According to r2SCAN+rVV10, the band of the O-H stretch of weakly hydrogen-bonded OH bonded to Hf and Si (one mode per cell) at the reacting site after the step Si-O-H* + HfCl4 → Si-O-HfCl3* + HCl (earlier: SiCl4 binds at O-H and loses Cl as HCl, then H2O replaces the grafted group's Cl with OH, releasing HCl (three times)) on α-cristobalite SiO2(101) with 4.9 single silanols per nm² (1.6 nm² cell) (remark: such values missed their lab check in r2SCAN+rVV10; the product may have lower forms; rough for a hydrogen-bonded group) has an anharmonic frequency (Morse estimate) of 3378 cm^-1.